crystal; symmetry; case; theory; remark; result
zinc-blende BN; -; substitutional cobalt impurity at the boron site (CoB), charge 0, spin 1, about Cs symmetry, nucleus: N with 3 B at 1.51 to 1.55 Å and 1 Co at 1.78 Å, 1.78 Å from the atom with the most spin, mean of 2 alike; DD-PBE0 on HSE06 geometries; -; "isotropic ¹⁴N hyperfine coupling a 2.92 MHz; axial ¹⁴N hyperfine coupling b (A∥ = a + 2b) 2.19 MHz; quadrupole coupling eQVzz/h of ¹⁴N -0.93 MHz; net spin on the atom (in its Voronoi cell) 0.064 electrons"
a-InGaO (In:Ga = 1:5); -; O atom (bonded to 3 Ga at 1.87 to 1.99 Å), defect-free, quenched sample 5; HSE06 on r²SCAN geometries; "such values missed their lab check; a learned potential made the glass"; quadrupole coupling C_Q of ¹⁷O 5.12 MHz
a free-standing (-111) film of 6 cation layers cut from monoclinic (P21/c) ZrO2; -; with 2 H2O taken up on each face, doped with 1 Sr for Zr and 1 O vacancy per 44 Å² cell, dopants in the middle layers; r²SCAN+rVV10; "not checked against measurements; sensitive to the arrangement of H"; magnitude of the change on doping in the vacuum-level step 0.05 eV
clean h-La₂O₃(0001) surface; -; "band of the rock of CH3 bonded to Si (mixed with the antisymmetric Si-C stretch of CH3 bonded to Si; the lower in wavenumber of 2 such; 2 modes per cell) at the reacting site after the step SiMe3(NMe2) → SiMe3* + NMe2*, 1.2 nm² cell"; rev-vdW-DF2; "not checked against measurements; the product may have lower forms"; infrared intensity (per cell, field normal to the surface) 0.5 km/mol
amorphous Ga-Zn oxide (Ga:Zn = 1:1); -; "Ga atom (bonded to 4 O; 2.40 Å from the defect) at interstitial H (charge +1; as a hydroxyl; nearest metals Ga at 2.4 Å, Zn at 2.6 Å, Zn at 2.9 Å, Ga at 3.2 Å and Zn at 3.2 Å)"; r²SCAN; "not checked against measurements; a learned potential made the glass; includes a lasting rearrangement of the glass; without the cell's charged background, about 0.2 eV higher per unit of positive charge; with the core hole its sign may differ"; "initial-state Ga 1s binding-energy shift (relative to its element's mean in the defect-free film) -0.11 eV; initial-state Ga 1s binding-energy shift (relative to the same atom without the defect) 0.10 eV"
hexagonal NbN; P6̄m2; oxygen interstitial defect (Oᵢ), under 1 bar each of H2O and H2, if no compound forms; r²SCAN+rVV10 on rescaled r²SCAN geometries; not checked against measurements; "log10 of the solubility in O atoms per host atom (100 °C) -35.3; log10 of the solubility in O atoms per host atom (400 °C) -20.8; log10 of the solubility in O atoms per host atom (800 °C) -13.9"
the aqueous conversion of [Pb(C3H3O4)(H2O)3]⁺ (roughly square pyramidal, singlet, ligand bound by 2 carboxyl O, protonated at carboxyl O) to [Pb(C3H3O4)(H2O)5]⁺ (capped trigonal prismatic, singlet, ligand bound by 2 carboxyl O, protonated at carboxyl O); -; "balanced by liquid water; ligand, in any protonation state: malonate"; PBE0-D3(BJ)/SMD//B3LYP-D4 with no outer waters; not checked against measurements; standard Gibbs energy change at 25 °C 9.1 kJ/mol
hydroxylated monoclinic ZrO2(-111), with 4.5 bridging OH per nm²; -; "C atom (bonded to 3 H and C; C-C 1.53 Å; one of 2 alike) of intact adsorbed GaEt3, coverage 0.75 per nm²"; r²SCAN ΔSCF on r²SCAN+rVV10 geometries; "its lab check passed, but had no case like this; a bond of the surface opens"; core-level C 1s binding energy (from the vacuum level of the adsorbate-free surface, calibrated to one measured line) 289.04 eV
p(2×2)-O/Ir(111) (0.25 ML, fcc hollow); -; Co atom (bonded to 3 C and N, and to 2 Ir of the surface) of intact adsorbed Co(CO)3(NO), coverage 0.98 per nm²; PBEsol ΔSCF on r²SCAN+rVV10 geometries; "its lab check passed, but had no case like this; partly dissociated, with a bond stretched by over 18%; its calibration, in a metal, may not carry over; at best metastable, as a reacted form is lower; less sure for a transition metal in a compound"; core-level Co 2p3/2 binding energy (from the Fermi level, calibrated to one measured line) 779.48 eV
gas-phase protolysis SiH3N(CH3)2 + HN(CH3)2 → SiH2(N(CH3)2)2 + H2; -; -; transition-state theory with Eckart tunneling on CCSD(T)//ωB97X-D3(BJ); the same calculation in ωB97M-V missed its lab check on rates; "log10 of the rate constant in cm³ molecule⁻¹ s⁻¹ (100 °C, high-pressure limit) -32.3; log10 of the rate constant in cm³ molecule⁻¹ s⁻¹ (200 °C, high-pressure limit) -28.8; log10 of the rate constant in cm³ molecule⁻¹ s⁻¹ (300 °C, high-pressure limit) -26.5; log10 of the rate constant in cm³ molecule⁻¹ s⁻¹ (400 °C, high-pressure limit) -24.8"
Ti_Al substitutional defect at the coincidence-site interface of Al₃Sc(111) and Ta-terminated WC-structured TaN(0001); -; one solute atom per 0.87 nm², matched at 1:4 surface cells, rotated by 0°, TaN strained by -1.6% and -1.6%; r²SCAN; "not checked against measurements; an idealized interface, with no sites tried inside the TaN; the host has moments that may be an artifact; the conductor would break within itself first"; free-surface segregation energy from a substitutional site in bulk Al3Sc (negative if bound) (solute on the Al3Sc fracture surface) 0.00 eV
the reaction (CH3)2NNH2* → N(CH3)2* + NH2* on Ru(0001) precovered with 3.1 Me-amd per nm²; -; 1.59 nm² cell, Me-amd: N,N'-dimethylacetamidinate; harmonic transition-state theory on rev-vdW-DF2; "this method missed its lab check on clean surfaces' barriers; the barrier may be too high, as the path starts above the reactants' lowest state; may be too fast, as any rise to the separated fragments isn't counted"; "log10 of the forward rate constant in s⁻¹ (200 °C) 1.9; log10 of the forward rate constant in s⁻¹ (300 °C) 3.7; log10 of the forward rate constant in s⁻¹ (400 °C) 5.0; log10 of the reaction probability per collision from the gas (300 °C, if the layer doesn't block it) -11.3"
surface-bound B atom on a slab of CoAl(110) with Al and Co in the top layer; -; 1.5 B atoms/nm², most stable site; rev-vdW-DF2; -; "vibrational frequency of B in the fixed host (lowest of three modes) 377 cm⁻¹; vibrational frequency of B in the fixed host (middle of three modes) 561 cm⁻¹; vibrational frequency of B in the fixed host (highest of three modes) 604 cm⁻¹"
hexagonal SiC (4H, P6₃mc) containing 3.8×10²⁰ Bi atoms/cm³ in place of 0.781% of the Si atoms; -; periodic array of neutral dopants, site beside 4 C (quasi-cubic), at the undoped r2SCAN lattice, site symmetry 3m, no spin-orbit coupling; TASK on r²SCAN geometries; "not checked against measurements; another form is close in energy, and other methods may prefer it"; theoretical change in the band gap on doping (between the host-like band edges) 0.005 eV
Al substituting for Ni at the NiAl(110)/Si-terminated 3C-SiC(111) coincidence interface; -; one antisite atom per 1.16 nm², matched at 10:14 surface cells, rotated by 10.9°, SiC strained by 1.4% and -0.6%; PBEsol; "the same calculation in r2SCAN missed its lab check; an idealized interface, with no sites tried inside the SiC; includes a transfer of charge that parted faces wouldn't have"; Rice-Wang change in the work of separation per antisite atom (negative if embrittling) (antisite atom on the SiC fracture surface) -1.34 eV
a-InZnO (In:Zn = 1:3); -; "Zn atom (bonded to 5 O; 2.90 Å from the defect) at an O vacancy (charge +2; the missing O was bonded to 4 Zn; nearest metals Zn at 1.9 Å, Zn at 2.1 Å, Zn at 2.4 Å, Zn at 2.9 Å and Zn at 2.9 Å)"; r²SCAN; "not checked against measurements; a learned potential made the glass; without the cell's charged background, about 0.2 eV higher per unit of positive charge; with the core hole its sign may differ"; "initial-state Zn 1s binding-energy shift (relative to its element's mean in the defect-free film) -0.42 eV; initial-state Zn 1s binding-energy shift (relative to the same atom without the defect) -0.36 eV"
CH3C(CH2)CH3 adsorbed on Al-terminated θ-CuAl2(001) precovered with 2.7 (Cp) per nm²; -; 1.83 nm² cell; RPBE//rev-vdW-DF2; "the same calculation in rev-vdW-DF2 missed its lab check on clean surfaces; the clean surface's cell may differ in width; it binds differently on the clean surface"; change in adsorption energy from the clean surface (positive if weaker) 0.45 eV
a bilayer of GaSe-type GaInS2 (S-In-Ga-S from the bottom) on SnSe2 in AbC BccB stacking; -; sites lettered from the bottom, anions in capitals, strained to a common lattice; HSE06-D3(BJ) on r²SCAN+rVV10 geometries; not checked against measurements; electrostatic potential step (vacuum above minus below) 344.1 mV
sapphire (Al₂O₃); -; hydrogen–silicon complex (Hᵢ–Si(Al)), net spin 1 μB at charge +1 and 0 μB at charge 0, in a metastable form at charge +1; r²SCAN; "one charge is never the lowest (negative U); such barriers missed their lab check, and real ones can be far lower"; "classical capture barrier from the configuration-coordinate curves (electron capture at charge +1) 0.20 eV; Marcus capture barrier (electron capture at charge +1) 0.22 eV; classical capture barrier from the configuration-coordinate curves (hole capture at charge 0) 0.36 eV; Marcus capture barrier (hole capture at charge 0) 0.09 eV"
cubic GaAs; F4̄3m; Al on Ga's site at the Ga core of the 30° Shockley partial, Burgers vector 1/6⟨112⟩, line along ⟨110⟩, glide plane (111), core structure: glide set, with its core atoms paired along the line, one defect per 16.0 Å of line; r²SCAN; this method missed its lab check in Si; "binding energy to the dislocation (positive if they attract, Fermi level 0.18 eV above the valence band) 0.05 eV; binding energy to the dislocation (positive if they attract, Fermi level 0.88 eV above the valence band) 0.04 eV"
a-InZnO (In:Zn = 2:1); -; O atom (bonded to 4 In at 2.15 to 2.22 Å), defect-free, quenched sample 7; r²SCAN; "such values missed their lab check; a learned potential made the glass; the sign means little, as η is near 1"; "quadrupole coupling C_Q of ¹⁷O -1.20 MHz; field-gradient asymmetry η 0.95"
Ni-substituting Co at the [001] symmetric tilt Σ5 (210) grain boundary in CsCl-type NiAl; -; one solute atom per 0.73 nm²; PBEsol; not checked against measurements; segregation energy from a substitutional site in bulk NiAl (negative if bound) (most stable site) 0.03 eV
added Ca atom in a-Zr₂Al₂O₇; -; charge +2, Fermi level at mid-gap, mean over cells' lowest sites; DD-PBE0 on r²SCAN geometries; "not checked against measurements; a learned potential made the glass"; solution energy (against a free Ca atom) -6.03 eV
w-AlN; -; substitutional chromium impurity at the aluminum site (CrAl), net spin 3 μB at charge 0 and 4 μB at charge -1; r²SCAN; this method missed its lab check; "transition level above valence band (0/-1) 3.29 eV; transition level below conduction band (0/-1) 1.62 eV"
Janus monolayer of SnS-type Si₂STe with the SiS half above and the SiTe half below; -; in a form with no polar shift, on its own relaxed lattice; LDA; "not checked against measurements; the gap closes away from the polar form, so it's sensitive to the k-mesh; the gap closes, so it's sensitive to the k-mesh"; energy relative to the polar form 124.50 meV per 4-atom cell
c-SrTiO₃:F (Pm-3m) with F_O on 4.17% of O sites, 2.1×10²¹ cm⁻³; -; periodic array of neutral dopants, at the undoped r2SCAN lattice, no spin-orbit coupling; HSE06 on r²SCAN geometries; "this method missed its lab check; forms that distort the whole host were lower"; theoretical change in the band gap on doping (between the host-like band edges) 0.157 eV
amorphous In-Zn oxide (In:Zn = 5:1); -; "O atom (bonded to 4 In; 2.85 Å from the defect) at an O vacancy holding one H (charge +1; as H on metal; the missing O was bonded to 3 In; nearest metals In at 2.1 Å, In at 2.3 Å, In at 2.4 Å, Zn at 3.1 Å and In at 3.8 Å)"; LAK on r²SCAN geometries; "such values missed their lab check; a learned potential made the glass"; quadrupole coupling C_Q of ¹⁷O 2.47 MHz
sodium adatom on tungsten (110); -; -; PBEsol; the same calculation in r2SCAN+rVV10 missed its lab check on barriers; hopping diffusion barrier in the easiest direction 0.049 eV
hydroxyl-covered monoclinic HfO₂(1̄11) with OH densities of 2.3 nm⁻² (terminal) and 2.3 nm⁻² (bridging); -; "C atom (in C10H14IrO4; bonded to O and 2 C; one of 4 alike) of the adsorbed product of the step O-H* + Ir(acac)3 → O-Ir(acac)2* + Hacac, coverage 0.76 per nm²"; PBEsol ΔSCF on r²SCAN+rVV10 geometries; "not checked against measurements; the product may have lower forms; less sure, as electrons probably drifted into a level that the hole pulls down"; core-level C 1s binding-energy shift (relative to C bonded to O and 2 C in gaseous Ir(acac)3) 0.02 eV
P6₃mc phase of ZnO with 1.39% of its zinc atoms replaced by boron (5.9×10²⁰ cm⁻³); -; periodic array of neutral dopants, at the undoped r2SCAN lattice, no spin-orbit coupling; r²SCAN; not checked against measurements; dopant scattering potential for electrons (rms matrix element times cell volume, between states 0.40 Å⁻¹ apart and 0.54 eV from the band edge) 61 eV Å³
aqueous species Ru(C₂H₃N₃)₂(H₂O)₄²⁺; -; "octahedral, singlet, ligand bound by 2 ring N, protonated at ring N ×2; ligand, in any protonation state: 1,2,4-triazole"; B3LYP-D4/C-PCM with no outer waters; -; highest harmonic wavenumber 3814 cm-1
cubic Mo; Im3̄m; Cl-Cl pair (Cl on Mo's site), 108-site supercell, 4.46 Å apart, on lattice sites 4.46 Å apart, sharing no host neighbours; r²SCAN; -; displacement of Cl off the lattice site (the higher of its 2 distinct values) 0.53 Å